Calculated properties

trigonal BaSi2 in P-3m1 (+1.5% biaxial strain in the (11-20) plane) was studied in GGA-PBEsol, where its D(E) averaged from about 0.2 eV below to about 0.2 eV above E_F equals 0.355 states/eV per atom, its average band velocity magnitude at E_F equals 5.811 10⁵ m/s, its energy relative to the unstrained structure equals 3.748 meV atom⁻¹ and its mean in-plane stress (negative in compression) equals 1.600 GPa.

SO2 in Cc was studied in rev-vdW-DF2, where its conduction-band effective mass equals 3.07 m₀.

MgGa2SnO6 in R3 was studied in rSCAN, where its hole conductivity effective mass (directional harmonic mean) equals 1.663 m₀.

An atomically thin sheet of Hf4ZrSe10 (biaxial in-plane strain ε = +0.75%) was studied in r2SCAN meta-GGA (remark: doubtful: the result may have an error that comes from the set-up or the analysis), where its conduction-band effective mass equals 0.40 m₀.

Within GLLB-SC, Al3N2As in Cmc2_1 (+2.25% biaxial strain parallel to (001)) is found to have a hole conductivity effective mass (directional harmonic mean) of 1.089 m₀.

Lu3Si7 in Cmmm was studied in MACE-MPA-0 (machine-learned potential), where its formation energy equals -0.40 eV/atom.

Within r2SCAN meta-GGA, WVSi3C5 in P3m1 is found to have a calculated density of 5.673 g cm⁻³, a mean nearest-neighbour distance of 1.910 angstrom, a cell length a of 3.094 angstrom, a c of 13.39 angstrom and an average V-site bond length (4 nearest neighbors) of 1.960 angstrom.

Within PET-MAD-S 1.6 (machine-learned potential), AuRh7 in Fm-3m is found to have a polycrystalline P-wave velocity of 5.375 km/s, a transverse elastic wave velocity in the polycrystal of 2.968 km/s and a Debye temperature (elastic) of 406.9 K.

Y3TaSe7 in Cmcm was studied in r2SCAN meta-GGA, where its calculated density equals 5.674 g cm⁻³, its mean nearest-neighbour distance equals 2.672 angstrom, its cell length a equals 9.263 angstrom, its cell length b equals 13.23 angstrom, its c equals 9.555 angstrom and its average distance from the Se site to the atoms in its nearest-neighbour shell equals 2.745 angstrom.

MgZnSnAl2 in I4mm was studied in PET-OMAD-S (machine-learned potential) (remark: without LO-TO splitting), where its highest phonon wavenumber at q = 0 (without LO–TO splitting) equals 283 1/cm.

Within HSE06 hybrid DFT, CoIn2 in Fddd (at p = 7.5 GPa) is found to have a D(E) averaged from about 0.4 eV below to about 0.4 eV above E_F of 0.427 states/eV per atom.

Within HSE06 hybrid DFT, Ni3Al in Cmmm (remark: doubtful) is found to have an average band velocity magnitude at E_F of 3.858 10⁵ m/s.